When Al2NiCo [P21] is calculated with DFT (PBE), the DOS within ~0.2 eV of EF is 0.762 states/eV per atom.

When a (110) film of TiO2 (about 8 Å thick, with S for the outermost O) is calculated with DFT (PBE) (remark: doubtful), the DOS within ~0.2 eV of EF is 0.204 states/eV per atom.

We ran DFT (PBEsol) on the (110) surface of Li [Im-3m] (7.3 Å film) and found that its DOS within ~0.2 eV of EF is 0.523 states/eV per atom.

When an isolated sheet of SnZrSe4 [P2/m] (number of layers: 2) is calculated with DFT-LDA, the DOS within ~0.2 eV of EF is 0.277 states/eV per atom.

When BaAu2 [P6/mmm] is calculated with DFT-LDA (remark: doubtful), the DOS within ~0.2 eV of EF is 0.308 states/eV per atom.

We ran PBE+D3(BJ) on Ca2N [R-3m] and found that its DOS within ~0.2 eV of EF is 0.307 states/eV per atom and its mean Fermi speed is 4.535 10⁵ m/s.

We ran WC on the (100) surface of tetragonal WSi2 [I4/mmm] (8.1 Å film) and found that its DOS within ~0.2 eV of EF is 0.584 states/eV per atom.

We ran DFT (PBEsol) on Co2HfSi2 [I4/mmm] and found that its DOS within ~0.2 eV of EF is 0.505 states/eV per atom.

When CoFe5 [Cmmm] is calculated with DFT (PBE), the DOS within ~0.2 eV of EF is 0.903 states/eV per atom, the spin polarization ratio near the Fermi energy is 17.30 % and the largest on-site spin moment is 2.503 μB.

We ran DFT (PBEsol) on a (001) slab of Ni3Fe2Mn [P2/m] (t_film = 6.1 Å) and found that its DOS within ~0.2 eV of EF is 1.182 states/eV per atom, its spin polarization ratio near the Fermi energy is -34.06 % and its largest on-site spin moment is 2.819 μB.

We ran PW91 on RuRh [R-3m] and found that its DOS within ~0.2 eV of EF is 0.995 states/eV per atom and its mean Fermi speed is 6.253 10⁵ m/s.

We ran PW91 on a (10-10) slab of hcp Pd (t_film = 14.1 Å) and found that its DOS within ~0.2 eV of EF is 2.063 states/eV per atom.

We ran DFT (PBEsol) on a (010) slab of ordered Hf0.5Ti0.5Si2 [Amm2] (t_film = 3.6 Å) and found that its DOS within ~0.2 eV of EF is 1.168 states/eV per atom.

We ran DFT (PBE) on Au2InGa2 [P63/mmc] and found that its DOS within ~0.2 eV of EF is 0.367 states/eV per atom.

We ran DFT (PBE) on a (11-20) slab of PdSe [P63/mmc] (t_film = 3.9 Å) and found that its DOS within ~0.2 eV of EF is 1.008 states/eV per atom.

When a (11-20) slab of NiCo [R-3m] (t_film = 4.9 Å) is calculated with DFT (PBEsol), the DOS within ~0.2 eV of EF is 1.361 states/eV per atom and the largest on-site spin moment is 1.897 μB.

When B2 CoHf [Pm-3m] is calculated with rev-vdW-DF2 (remark: not the ground state), the DOS within ~0.2 eV of EF is 1.037 states/eV per atom, the mean Fermi speed is 3.616 10⁵ m/s, the spin polarization ratio near the Fermi energy is -11.92 % and the largest on-site spin moment is 0.677 μB.

When a (110) slab of InAu [P4/mmm] (t_film = 7.8 Å) is calculated with DFT (PBEsol) (remark: doubtful), the DOS within ~0.2 eV of EF is 0.312 states/eV per atom.

When a (11-20) slab of anti-NiAs-type NbN (t_film = 7.5 Å) is calculated with r2SCAN meta-GGA, the DOS within ~0.2 eV of EF is 0.372 states/eV per atom.

When a (110) slab of MoWGeSi3 [P4mm] (t_film = 6.8 Å) is calculated with PW91, the DOS within ~0.2 eV of EF is 0.658 states/eV per atom.

When a (100) slab of α-ThSi2-type LaSi2 [I41/amd] (t_film = 8.7 Å) is calculated with DFT-LDA (remark: doubtful), the DOS within ~0.2 eV of EF is 0.634 states/eV per atom.

We ran LDA (VWN) on a (110) slab of beta-Sn (t_film = 8.2 Å) (remark: doubtful) and found that its DOS within ~0.2 eV of EF is 0.671 states/eV per atom.

We ran DFT (PBE) on KEuAu2Al2 [Cm] (remark: doubtful) and found that its DOS within ~0.2 eV of EF is 0.706 states/eV per atom and its spin polarization ratio near the Fermi energy is 42.48 %.

When a (110)-oriented slab of PbAgLi2 (thickness ≈ 9 Å) is calculated with DFT (PBE), the DOS within ~0.2 eV of EF is 0.385 states/eV per atom.

We ran r2SCAN meta-GGA on a (11-20) slab of HfTiCN [R3m] (t_film = 6.3 Å) (remark: doubtful) and found that its DOS within ~0.2 eV of EF is 0.390 states/eV per atom.

When a (110) slab of Heusler AlAu2Mn (t_film = 9.0 Å) is calculated with DFT (PBE), the DOS within ~0.2 eV of EF is 0.463 states/eV per atom, the spin polarization ratio near the Fermi energy is -27.95 % and the largest on-site spin moment is 4.080 μB.

When a (110)-oriented slab of FeN (thickness ≈ 9 Å) is calculated with r2SCAN meta-GGA, the DOS within ~0.2 eV of EF is 0.594 states/eV per atom.

When the (010) surface of SrPb [Cmcm] (6.1 Å film) is calculated with DFT (PBEsol), the DOS within ~0.2 eV of EF is 0.430 states/eV per atom.

When delta′-Ti2N is calculated with DFT (PBEsol), the DOS within ~0.2 eV of EF is 0.413 states/eV per atom.

When a (110)-oriented slab of AlFe (thickness ~8 Å, Ti replacing the outermost Al atoms) is calculated with r2SCAN meta-GGA (remark: doubtful), the DOS within ~0.2 eV of EF is 0.891 states/eV per atom, the spin polarization ratio near the Fermi energy is -36.96 % and the largest on-site spin moment is 2.127 μB.

We ran DFT (PBEsol) on a (110) slab of bcc Fe (t_film = 4.0 Å) and found that its DOS within ~0.2 eV of EF is 1.213 states/eV per atom, its spin polarization ratio near the Fermi energy is -56.24 % and its largest on-site spin moment is 2.619 μB.

When a (11-20) slab of Be [P63/mmc] (t_film = 10.2 Å) is calculated with r2SCAN meta-GGA, the DOS within ~0.2 eV of EF is 0.076 states/eV per atom.